Computed values

According to optB86b-vdW, an antiparallel bilayer of GaSe-type AlS midway between AbbA BaaB and AbbA CbbC stacking (bottom-up stacking notation, uppercase anions) (remark: not checked against measurements) has a total energy relative to AbbA BaaB stacking of 12.39 meV per unit cell and an interlayer separation measured between the facing planes of atoms of 3.284 angstrom.